Simulation summary

Calculations on a two-atom system of uncharged Lu and Re in free space (lowest-lying state found, unrestricted orbitals) with scalar-relativistic LDA (remark: unlike r2SCAN's) yield a net unpaired electron count at an internuclear distance of 2.2 Å of 2.